We ran r²SCAN+D4 on Er2CI2 (P-3m1) and found that its G-modulus is 22 GPa and its Young's modulus (Y) is 54 GPa. We ran DFT-r2SCAN on LiPt2Ge (Cmcm, No. 63) and found that its G-modulus is 49 GPa and its Young's modulus (Y) is 131 GPa. When FeNi5 (C2/m, No. 12) is calculated with DFT-r2SCAN, the G-modulus is 99 GPa and the Young's modulus (Y) is 257 GPa. When VMn2B4 (Immm) is calculated with DFT-r2SCAN, the G-modulus is 221 GPa and the Young's modulus (Y) is 516 GPa. We ran DFT-PBEsol on ScGaO3 (C2/m) and found that its G-modulus is 65 GPa and its Young's modulus (Y) is 171 GPa. We ran DFT-r2SCAN on Ta2Se (P4/nmm) and found that its G-modulus is 36 GPa and its Young's modulus (Y) is 90 GPa. When lanthanum stannate pyrochlore is calculated with DFT-r2SCAN, the G-modulus is 86 GPa and the Young's modulus (Y) is 220 GPa. When MgTiN2 (I41/amd) is calculated with DFT-r2SCAN, the G-modulus is 173 GPa and the Young's modulus (Y) is 415 GPa. We ran r²SCAN+rVV10 on In4Se3S2 (C2/m) and found that its G-modulus is 27 GPa and its Young's modulus (Y) is 69 GPa. When Hf3Sn (I4/mmm) is calculated with DFT-r2SCAN, the G-modulus is 68 GPa and the Young's modulus (Y) is 171 GPa. When dirubidium trimolybdate (Rb2Mo3O10) (C2/c, No. 15) is calculated with DFT-r2SCAN, the G-modulus is 10 GPa and the Young's modulus (Y) is 25 GPa. When FeAl3Si2 (Pbcn, No. 60) is calculated with DFT-r2SCAN, the G-modulus is 89 GPa and the Young's modulus (Y) is 216 GPa. When CrIr2Zn (P4/mmm, No. 123) is calculated with DFT-r2SCAN, the G-modulus is 110 GPa and the Young's modulus (Y) is 286 GPa. We ran DFT-r2SCAN on La18Mn8AgSb36 (C2) and found that its G-modulus is 29 GPa and its Young's modulus (Y) is 75 GPa. We ran DFT-r2SCAN on tetragonal SiS2 (I-42d) and found that its G-modulus is 22 GPa and its Young's modulus (Y) is 53 GPa. When Zr6FeBi2 (P-62m, No. 189) is calculated with DFT-r2SCAN, the G-modulus is 50 GPa and the Young's modulus (Y) is 128 GPa. We ran DFT-r2SCAN on CuPS (Pnma, No. 62) and found that its G-modulus is 44 GPa and its Young's modulus (Y) is 112 GPa. When NaGdCoWO6 (P21, No. 4) is calculated with DFT-r2SCAN, the G-modulus is 63 GPa and the Young's modulus (Y) is 165 GPa. We ran DFT-r2SCAN on Pu5Ru2Pt (I4/mcm, No. 140) and found that its G-modulus is 20 GPa and its Young's modulus (Y) is 55 GPa. When Cd4BeSe5 (I-4) is calculated with r²SCAN+rVV10, the G-modulus is 19 GPa and the Young's modulus (Y) is 53 GPa. We ran r²SCAN+rVV10 on YSb3Te6 (R3m) and found that its G-modulus is 20 GPa and its Young's modulus (Y) is 50 GPa. We ran r²SCAN+rVV10 on AgMg2AlTe4 (I-42m, No. 121) and found that its G-modulus is 14 GPa and its Young's modulus (Y) is 39 GPa. When ZrNbGa (P63/mmc, No. 194) is calculated with r²SCAN+rVV10, the G-modulus is 75 GPa and the Young's modulus (Y) is 191 GPa. When K2BaBi3O9 (P-3m1) is calculated with DFT-r2SCAN, the G-modulus is 80 GPa and the Young's modulus (Y) is 197 GPa.